Simulation summary

Formula	Space group	Case	Theory	Remark	Result	expt.
substitutional Sn on the P site in freestanding single-layer black phosphorus	-	-	rev-vdW-DF2	depends on the cell's size; such values missed their lab check	ε(−/0) − Ev 0.50 eV; Ec − ε(−/0) 0.28 eV; defect level ε(0/-1) with respect to the vacuum level -4.65 eV	-
zinc blende Ge0.5Si0.5	-	calcium-for-germanium substitution	r2SCAN with HSE06 band edges	not converged with the cell's size	ε(−/0) − Ev 0.40 eV; Ec − ε(−/0) 0.69 eV; ε(2−/−) − Ev 0.69 eV; Ec − ε(2−/−) 0.41 eV	-
O_i (within the layer) in free-standing single-layer BiOCl	-	-	dielectric-dependent range-separated hybrid r2SCAN	the same atoms are lower as another defect; one charge is never the lowest in HSE06 (negative U); a charge is only barely stable; such values missed their lab check	ε(+/2+) − Ev 1.11 eV; Ec − ε(+/2+) 3.82 eV; defect level ε(+2/+1) with respect to the vacuum level -7.70 eV; ε(0/+) − Ev 1.20 eV; Ec − ε(0/+) 3.73 eV; defect level ε(+1/0) with respect to the vacuum level -7.61 eV	-
Si-I	-	nickel on a lattice site	G0W0 from r2SCAN + r2SCAN relaxation energies	less sure for a partly filled d or f shell; not converged with the cell's size; not checked against measurements	ε(−/0) − Ev 0.79 eV	Si (Fd-3m): defect level above the valence band 0.21 eV (for Ni, acceptor, atomic configuration uncertain, Hall effect or DLTS)
4H-SiC	P6_3mc, hexagonal	carbon vacancy defect paired with an arsenic-for-silicon substitution, ground-state structure at each charge state q	r2SCAN	its two charges lie on unlike sites or axes; not checked against measurements	ε(0/+) − Ev 1.75 eV; pressure derivative of the (+1/0) level position above the valence-band maximum -1 meV/GPa; pressure derivative of the (+1/0) level depth below the conduction-band minimum 3 meV/GPa	-
extra Zn atom in ordinary-density amorphous SiO2 built by bond switching	-	averaged over the lowest-energy site in each cell	r2SCAN+rVV10 on r2SCAN geometries	not checked against measurements; the glass is a bond-switching model	ε(+/2+) − Ev 2.40 eV; ε(0/+) − Ev 2.49 eV	-
an extra Al atom in hydrogenated amorphous silicon nitride (SiN:H) with 20% H	-	mean over cells' lowest sites	r2SCAN	not checked against measurements; the glass is a bond-switching model; an electronic state is unsure; charge or spin leaves the guest in some cells; the guest binds to a flaw of the glass in some cells	ε(0/+) − Ev 3.03 eV	-
B-Ta2O5	C2/c, monoclinic	zinc-for-tantalum substitution	G0W0 from r2SCAN + r2SCAN relaxation energies	the host's gap is unsure; the carriers probably lie mostly on the host's atoms; a doubtful quasiparticle; not converged with the cell's size; not checked against measurements	ε(3−/+) − Ev 1.40 eV	-